DFT results

Q: What does r2SCAN + spin-orbit coupling give for holes in 2H-SnS2 (space group P-3m1)?
A: The highest power factor over relaxation time (300 K) is 24 ×10¹⁰ W/(m K² s), the highest power factor over relaxation time (600 K) is 74 ×10¹⁰ W/(m K² s) and the highest power factor over relaxation time (900 K) is 120 ×10¹⁰ W/(m K² s).